Calculated properties

rev-vdW-DF2 predicts that the reaction Al(iPr-amd)Cl* → AlCl* + iPr-amd* on Al-terminated Ni2Al3(10-11) (iPr-amd: N,N'-diisopropylacetamidinate) has a TS Al···N distance (bond cleavage) of 2.66 angstrom, an imaginary frequency of the transition state (magnitude, rigid slab) of 116 1/cm, a q_ads(TS), net Bader charge of -1.51 e and a zero-point energy correction to the forward activation energy of 0.02 eV. PBEsol with a finer k-mesh on r²SCAN+rVV10 geometries predicts that a zero-bias MIM junction of FE Hf0.5Zr0.5O2(001) (Pca2_1) with Mo(110) on both sides (8 cation planes thick, ordered alloy, bcc Mo strained to fit the film, single domain, polarization counted from cubic fluorite, with Ge in place of all the outermost cations at its top interface, polarized away from the top interface) (remark: the same calculation in HSE06 missed its lab check; an interface reacted; the film became distorted at an interface) has a conduction-band offset from the electrode Fermi level (P away from the interface) of 2.39 eV, a Schottky barrier for electrons ΦBn (P toward the contact) of 1.25 eV, a hole barrier height for polarization directed away from the interface of 1.67 eV and a hole Schottky barrier height with polarization pointing toward the interface of 2.82 eV. r²SCAN+rVV10 predicts that a free-standing (100) film of 6 cation layers cut from antipolar orthorhombic (Pbca) HfO2 (indexed on a 10.0 × 5.2 × 5.0 Å cell, with 1 × (O replaced by NH) on each face per 26 Å² cell) (remark: not checked against measurements; the bare film is only metastable) has a reaction energy ΔE per replacement of O with NH on the pristine film, consuming NH3 and releasing H2O (negative if favourable) of 1.153 eV. PBEsol on r²SCAN+rVV10 geometries gives a free-standing 4-cation-layer (10-10) slab of hexagonal P-3m1 La2O3 (Miller indices referred to a 3.9 × 3.9 × 6.1 Å cell, 2×1 surface cell, 2 HF adsorbed per 48 Å² cell on each surface) (remark: not checked against measurements; the bare film is only metastable) a binding energy per adsorbed HF relative to the pristine film (negative for favorable binding) of -2.763 eV. HSE06-D3(BJ)//r²SCAN+rVV10 with a ωB97M-V cluster correction gives the etch step (*Ge)2SiCl2 + Cl(g) → (*Ge)SiCl3 + *Ge• (Cl• breaking the Si-Ge back bond, from the Si side; once the site has reacted with 1 Cl2) on (100)-(2×1) Si0.5Ge0.5 with one Cl on each dimer atom (initial bond lengths at one Si site: Si–Cl 2.03 and 2.09 Å, Si–Ge 2.37 and 2.43 Å, cell area 1.22 nm²) (remark: not checked against measurements; includes the strain of a crowded layer; one random arrangement of the alloy; the path was followed in a higher electronic state; without the halogen atom's spin-orbit coupling) a ΔE from the separated reactants to the product of -2.77 eV. harmonic transition-state theory on optB88-vdW//rev-vdW-DF2 gives the elementary step SiH3CH3* → CH3* + SiH3* on CoSi(100) (Co/Si termination) precovered with 4.3 PF3 per nm² (A = 1.17 nm²) (remark: the same calculation in rev-vdW-DF2 missed its lab check on clean surfaces' barriers) a decadic logarithm of the forward rate coefficient in s⁻¹ at 200 °C of -3.5, a decadic logarithm of the forward rate coefficient in s⁻¹ at 300 °C of -0.8, a decadic logarithm of the forward rate coefficient in s⁻¹ at 400 °C of 1.1, a lg(k_rev/s⁻¹) at 300 °C, site-normalised, unit coverages of 2.2 and a log10(sr) at 300 °C, with sr the reactive sticking coefficient without blocking by the layer of -7.7. transition-state theory on HSE06-D3(BJ)//r²SCAN+rVV10 with a CCSD(T) cluster correction gives the etch step (*O)2SiCl2 + HCl(g) + H2O(g) → (*O)SiCl3 + *OH + H2O(g) (HCl breaking the Si-O back bond, with H2O as the proton's relay; once the site has reacted with 1 HCl) on SiO2(101) (α-cristobalite, 4.9 Cl/nm²) (in-plane cell area of 1.63 nm²) (remark: r2SCAN+rVV10 missed its lab check on barriers) a log10 of the rate constant in s⁻¹ for passage from the adsorbed state through the TS at 25 °C of -21.7, a log10 of the rate constant in s⁻¹ for passage from the adsorbed state through the TS at 250 °C of -8.3 and a log10 of the rate constant in s⁻¹ for passage from the adsorbed state through the TS at 600 °C of -1.3. r²SCAN+rVV10 predicts that ZrO2 (Pca2₁) doped with Ce at 12.5% of the cation sublattice ((111) film, -2% biaxial strain, Zr28Ce4O64 SQS cell, homogeneous polarization switching with polar and spacer layers interchanged) has a cell volume per cation at the saddle point of 34.41 Å³ and a theoretical bandgap energy (at the transition state) of 2.51 eV. r²SCAN+rVV10 gives cubic rocksalt (B1) GaN with beryllium and germanium substituting 12.5% and 12.5% of the cations, respectively (relaxed lattice parameters and positions (zero stress), one Ga36Be6Ge6N48 SQS, no configurational averaging) a volume per cation of 18.50 Å³. r2SCAN predicts that iridium interstitial in amorphous Zr2Al2O7 (charge state 0, averaged over the lowest-energy site in each cell) (remark: not checked against measurements; a learned potential made the glass) has a heat of solution relative to bulk Ir of 4.14 eV and an E_sol vs. isolated Ir atom of -2.96 eV. DD-r²SCAN predicts that the (Va(Sc) + Al(Sc)) complex in cubic Sc2O3 (Ia-3) (lowest-energy configuration for each charge state) (remark: the pair may not be bound; its two charges lie on unlike sites or axes; not checked against measurements) has a (3-/0) defect level above the top of the valence band of 2.46 eV, a pressure coefficient of the (0/-3) charge transition level with respect to the valence band edge of 14 meV/GPa and a pressure derivative of the (0/-3) level depth below the conduction-band minimum of -6 meV/GPa. r²SCAN on HSE06 geometries predicts that vanadium (V, which isn't a vacancy) on Si's site in Si2N2O (Cmc21) (charge -2, spin 3/2, about C1 symmetry, nucleus: V with 1 O at 1.92 Å and 3 N at 2.04 to 2.05 Å, part of the defect and with the most spin) (remark: not checked against measurements) has an eQV_zz/h (⁵¹V) of 8.13 MHz. RPBE//rev-vdW-DF2 gives the ligand dissociation step Al(CH3CH(CH2)CH3)(CH2CHCH2)_ads → Al(CH3CH(CH2)CH3)_ads + CH2CHCH2_ads on the Al-terminated NiAl(100) slab (remark: this method puts whole depositions too far uphill) a reaction energy for separately adsorbed reactants and products of -0.97 eV. ωB97M-V/SMD//B3LYP-D4 gives the wet-etch step in which water cleaves the Ti-O bond of TiF3-OSi(OH)3 (cluster model of Ti silicate) (model with 3 extra explicit waters, bond hydrolysis in pure water) (remark: this method missed its lab check; no saddle was found, so a constrained structure stands in for it; includes the metal's uptake of water; the metal may hold too few waters; forms with a further bridge, which can be much lower, were left out) a Gibbs free energy of activation for Ti–O bond cleavage at 25 °C relative to the separated reactants of -7.9 kJ/mol. HSE06 gives the (Ge(Ga) + Fe(Ga)) complex in wurtzite GaN (P63mc) (lowest-energy configuration for each charge state) (remark: its two charges lie on unlike sites or axes; not checked against measurements) a defect level E(+1/0) − Ev, hydrostatic strain with ΔV/V₀ = -1.5% of 2.231 eV, a defect level E(+1/0) − Ev, hydrostatic strain with ΔV/V₀ = +1.5% of 2.175 eV, a thermodynamic transition level ε(+1/0) relative to the valence band maximum under -2% biaxial strain in the (001) plane of 2.201 eV, a thermodynamic transition level ε(+1/0) relative to the valence band maximum under +2% biaxial strain in the (001) plane of 2.052 eV, a (+1/0) charge transition level above the VBM at -1% strain under uniaxial stress along [100], most favorable defect orientation of 2.158 eV and a (+1/0) charge transition level above the VBM at +1% strain under uniaxial stress along [100], most favorable defect orientation of 2.155 eV. r²SCAN with HSE06 band edges gives Pt(i) in ordered Ga0.75Al0.25P (P-43m) (ordered alloy, at the chemical-potential limit that minimizes the defect formation energy, μ_Pt = -1.29 eV referenced to the element) (remark: a lower state may be missing; the defect may not keep this charge in a larger cell; an unsure finite-size correction; not checked against measurements) an energy of formation for net charge +3 with the electron chemical potential at the VBM of 3.38 eV.